DFT-r2SCAN run on NpMgAg2S4 (space group P2/m) finished: formation energy = -1.13 eV/atom
DFT-r2SCAN run on SnInMg (space group I4mm) finished: unscreened plasma energy of free electrons = 8.84 eV, least unscreened plasma energy over polarisations = 7.43 eV, lowest plasmon = 12.05 eV, plasmonic quality −ε1/ε2 at 633 nm = 1.9, sunlight absorbed by an opaque piece = 13 %, daylight through a 10 nm film = 13 %
r2SCAN+rVV10 shifted to the HSE06 gap run on C13H10BrNO2 (space group P-1) finished: refractive index at long wavelengths = 1.88, electronic permittivity = 3.52, refractive index at 589 nm = 1.97, birefringence at long wavelengths = 0.444, birefringence at 589 nm = 0.561, Abbe number = 11
r2SCAN+rVV10 run on BiAgNaCl6 (space group C2/c) finished: formation energy = -1.18 eV/atom